Q: What does r2SCAN+rVV10 give for an isolated Ru adatom on Cu(100) whose top layer contains In at a fraction of 1/4 (remark: this method missed its lab check on metal adatoms; the added element's arrangement is assumed; one such structure, met by chance)?
A: The adsorption energy from the free atom, once it has entered or rearranged the surface is -5.299 eV.